DFT results

crystal, system, method, remark, total energy minus that of the bulk rutile (P42/mnm) phase [meV per cation], energy of the parent bulk crystal relative to bulk rutile (P42/mnm) [meV per cation]
a free-standing (112) film of 6 cation layers cut from anatase (I41/amd) TiO2, "in-plane lattice relaxed, with areas as cut, bare", LDA on r2SCAN+rVV10 geometries, not checked against measurements; these methods wrongly put other TiO2 phases below rutile, 294.9, -35.8